Computed values

Q: What does LAK on r2SCAN geometries give for a Zn atom (bonded to 4 O; 3.50 Å from the defect) at interstitial H (charge -1; as H on metal; nearest metals Zn at 1.7 Å, Zn at 1.7 Å, Ga at 2.2 Å, In at 2.8 Å and In at 3.0 Å) in amorphous form of InGaZnO4 (remark: such values missed their lab check; a learned potential made the glass; usually not the lowest form at this charge)?
A: The ⁶⁷Zn C_Q is 23.0 MHz.